Calculated properties

vacant O site in amorphous In–Zn oxide (In:Zn = 2:1), number of atoms: 168, sample index: 2, Fermi level: CBM, reference: ½O₂
functional: HSE06 (relaxed in HSE06)
remark: a learned potential made the glass; not checked against measurements
formation energy at the most stable site (charge +2): 1.20 eV
formation energy at the most stable site (charge 0): 2.43 eV